* rhombohedral Hf2Zr2V3Fe3W2 in R3m: MACE-MPA-0 (machine-learned potential) G_H 55.44 GPa, isotropic Young's modulus in the Voigt–Reuss–Hill (VRH) scheme 149.0 GPa, maximum phonon frequency at Γ (simulation cell) 275.9 cm^-1, formation energy referenced to the R-3m phases of Zr4V3Fe3W2 and Hf4V3Fe3W2 0.087 meV per atom, Poisson's ratio (Voigt–Reuss–Hill average) 0.344, polycrystalline longitudinal sound velocity 4.722 km/s
* AcAt3, (0001)-oriented slab, approximately 12 Å thick, with I on the outermost At sites: sX-LDA calculated direct gap E_g,dir 2.998 eV
* In5P3As2 in R-3m, (11-20) surface, 3.9 Å film: HSE06 (remark: doubtful: it includes the strain energy of another functional's geometry) surface energy per unit area 0.43 J/m2
* orthorhombic GaAl2P2Sb in Imm2, Sn dopant on a Sb site, substituted fraction x = 1/5: PBEsol calculated widest gap in the density of states around E_F 0.430 eV, calculated energy gap between occupied and unoccupied states 0.000 eV
* tetragonal Sc5RuPd4 in P4/mmm, neutral Sc-on-Ru antisite defect, 40-atom simulation cell: r2SCAN electronic DOS in a window of about ±0.4 eV centered on the Fermi energy 0.626 states/eV per atom
* orthorhombic Ca2CoNiN2 in Pmmm, Ir dopant on a Co site, substituted fraction x = 1/4: r2SCAN (remark: doubtful) cell spin magnetic moment 3.837 μ_B
* YIrBi in P31m, neutral Bi vacancy, 27-atom cell, from the pure elements: r2SCAN+D3(BJ) defect formation energy 2.22 eV
* 2H-vanadium disulfide in P63/mmc: rev-vdW-DF2 electronic DOS in a window of about ±0.4 eV centered on the Fermi energy 0.544 states/eV per atom, spin polarization P close to the Fermi level -17.01 %, maximum spin magnetic moment on a single atom 0.684 μ_B
* Ge2TeS2 in Cc, neutral S-on-Te antisite, 30-atom cell: r2SCAN mean outward relaxation of the nearest neighbours around the defect -0.093 Å, largest displacement magnitude among host-lattice atoms 0.285 Å
* (10-10)-oriented trigonal Co5Pd surface in P-3m1, t_film = 8.8 Å: HISS (remark: doubtful: the cells may be in different spin or electronic states, so their differences needn't come from the stated change) electronic DOS in a window of about ±0.2 eV centered on the Fermi energy 0.164 states/eV per atom, spin polarization P close to the Fermi level 18.50 %, maximum spin magnetic moment on a single atom 2.383 μ_B
* (11-20)-oriented rhombohedral MgSc2Au4In surface in R-3m, t_film = 9.4 Å: r2SCAN+SOC electronic DOS in a window of about ±0.2 eV centered on the Fermi energy 0.581 states/eV per atom
* A15 trimolybdenum silicide in Pm-3n, Cu dopant on a Mo site, substituted fraction x = 1/24: HSE12s electronic DOS in a window of about ±0.4 eV centered on the Fermi energy 0.391 states/eV per atom
* (010)-oriented monoclinic K2HOCl surface in P21/m, t_film = 8.3 Å: HISS EA 0.90 eV
* tetragonal SrNi4In2 in I4/mcm: r2SCAN V/N 17.4 Å³/atom
* (110)-oriented tetragonal Ni4ZnAl3 surface in P4/mmm, t_film = 10.1 Å: PBEsol surface energy per unit area 1.82 J/m2
* triclinic Cs6Pt3CP5 in P1, distant dopant pair: r2SCAN defect pairing energy (negative when pairing is favourable) -0.045 eV
* hexagonal Sc3ZnAl3Ge2 in P-62m: MACE-MPA-0 (machine-learned potential) ΔH_f -0.56 eV per atom
* MnCuIn2 in P4/mmm: PBEsol electronic DOS in a window of about ±0.4 eV centered on the Fermi energy 0.443 states/eV per atom, spin polarization P close to the Fermi level -30.31 %, G_H 37.28 GPa, isotropic Young's modulus in the Voigt–Reuss–Hill (VRH) scheme 99.10 GPa, C11 150.5 GPa, C12 58.95 GPa
* orthorhombic Pd2Cu7AlSn2 in Imm2: PET-OMat-S (machine-learned potential) V/N 14.3 Å³/atom
* triclinic ordered Hg0.5Zn0.5Te in P1, neutral Te vacancy (site 1 of 6), 24-atom simulation cell: HSE06 calculated widest gap in the density of states around E_F 1.318 eV, calculated energy gap between occupied and unoccupied states 1.318 eV
* (11-20)-oriented rhombohedral ordered Ba0.5Sr0.5Te surface in R3m, t_film = 11.7 Å: r2SCAN EA 2.10 eV
* cubic Laves phase TiCo2, In dopant on a Ti site, substituted fraction x = 1/8: LDA electronic DOS in a window of about ±0.4 eV centered on the Fermi energy 1.432 states/eV per atom
* MnP-type iridium monosilicide in Pnma: r2SCAN-L electronic DOS in a window of about ±0.2 eV centered on the Fermi energy 0.438 states/eV per atom
* ScRhCoSi2 in I-4m2, (100) surface, 5.8 Å film: PBEsol electronic DOS in a window of about ±0.2 eV centered on the Fermi energy 0.625 states/eV per atom